Calculations on the reaction Ni(NO)* → Ni* + NO* on Ni/Si-terminated NiSi(010) (axes b < a < c) with optB88-vdW//rev-vdW-DF2 (remark: this method puts whole depositions too far uphill) yield a ΔE of reaction with adsorbates at infinite separation of -0.53 eV. With r2SCAN+rVV10, we obtain for the reaction O-H* + MoO2Cl2 → O-MoO2Cl* + HCl (first ligand exchange) on hydroxylated monoclinic-phase HfO₂(1̄11) at 2.3 terminal OH, 2.3 bridging OH and 2.3 H₂O per nm² (lateral cell size 1.31 nm²) (remark: not checked against measurements; other bonds change too) a reaction energy from separated reactants to separated products of -1.38 eV, a reaction energy ΔEr before product desorption, referenced to the separated reactants of -1.92 eV and a desorption energy of the gas-phase product of 0.53 eV.